Crystal, Symmetry, System, Functional, Remark, Defect formation energy [eV]
Pd7BiAs2, Fmmm, "neutral Pd-on-As antisite, 30-atom cell, from the pure elements", GGA-PBEsol, -, 2.05
Ga5In3Se6S2, "P3m1, #156", "neutral Ga antisite on the In site (Ga_In) (site 3 of 3), pure-element reservoirs, 48-atom supercell", rVV10, -, -0.30
Sn2Ge5C, "Pm, #6", "neutral Sn interstitial (Sn_i), pure-element reservoirs, 32-atom supercell", HSE, doubtful: it includes the strain energy of another functional's geometry, 2.65
γ-pearl ash, -, "neutral C vacancy (V_C), pure-element reservoirs, 24-atom supercell", r²SCAN, doubtful, 7.12
Ba4LaSn3O12, Im-3m, "neutral Ar interstitial, 40-atom cell, from the pure elements", BEEF-vdW, doubtful: it includes the strain energy of another functional's geometry, 5.71
LaZnPS, R-3m, "neutral Zn-on-La antisite, 32-atom cell, from the pure elements", r²SCAN, -, 4.75
Al3RhRu2, "P-3m1, #164", "neutral Al vacancy (V_Al) (next to 2 Rh and 6 Ru), pure-element reservoirs, 36-atom supercell", HSE, doubtful: it includes the strain energy of another functional's geometry, 5.70
Zn3STe2, "P63mc, #186", "neutral interstitial H (H_i), pure-element reservoirs, 36-atom supercell", PET-OMat-S (machine-learned potential), -, 1.14
Ca4RhPd3, P4/mmm, "neutral Pd vacancy (site 3 of 3), 32-atom cell, from the pure elements", SG4, doubtful: it includes the strain energy of another functional's geometry, 0.81
Cd3Mg3S4Te2, "Cm, #8", "neutral Te vacancy (V_Te) (next to 3 Cd and 1 Mg), pure-element reservoirs, 36-atom supercell", BLYP, doubtful: it includes the strain energy of another functional's geometry, 0.78
Cr2NbBa3O9, "P-3m1, #164", "neutral Nb antisite on the Cr site (Nb_Cr), pure-element reservoirs, 30-atom supercell", GGA-PBEsol, -, -3.26
TiAl3N4, I4/mmm, "neutral N vacancy (next to 5 Al and 1 Ti), 40-atom cell, from the pure elements", HSE, doubtful: it includes the strain energy of another functional's geometry, 4.29
AuMg3N, "Pm-3m, #221", "neutral Au vacancy (V_Au), pure-element reservoirs, 40-atom supercell", HSE, doubtful: it includes the strain energy of another functional's geometry, 1.76
V2WTaS8, "P-6m2, #187", "neutral S antisite on the vanadium site (S_V), pure-element reservoirs, 36-atom supercell", r2SCAN+D3(BJ), doubtful, 5.39
W4STe7, "P3m1, #156", "neutral Te vacancy (V_Te) (site 7 of 7), pure-element reservoirs, 36-atom supercell", HSE, doubtful: it includes the strain energy of another functional's geometry, 2.71
ZnCaSi, "P63/mmc, #194", "neutral Zn vacancy (V_Zn), pure-element reservoirs, 24-atom supercell", PET-OMAD-S (machine-learned potential), -, 1.68